Calculated properties

compound	symmetry	theory	average volume per atom [Å^3/atom]
C16H14CuN8	P21/c	r2SCAN+rVV10	9.0
Au3Cs5F	I4/mcm	r2SCAN	41.2